gaseous AlMe2(OH), name: hydroxodimethylaluminium / ωB97M-V//ωB97X-D3(BJ) / C 2p weight in the hole orbital created by vertical ionization 75 % / Al 3p weight in the hole orbital created by vertical ionization 6 % / O 2p weight in the hole orbital created by vertical ionization 6 % / H 1s weight in the hole orbital created by vertical ionization 5 % / C 2s weight in the hole orbital created by vertical ionization 5 % / r_rms of the orbital vacated on vertical ionisation 1.9 angstrom